Formula, Functional, Hirshfeld stockholder charge on the first product's aluminum atom [e], r(C–H) for the bond formed in the second product [angstrom], Mayer bond order of the second product's new carbon–hydrogen bond, Hirshfeld charge at the C center of the second product [e]
the gas-phase abstraction Al(CH3CH(CH3)O)(CH3)2 + CF3 → Al(CH3CH(CH3)O)(CH2)(CH3) + CHF3, ωB97X-D3(BJ), 0.58, 1.10, 0.99, 0.21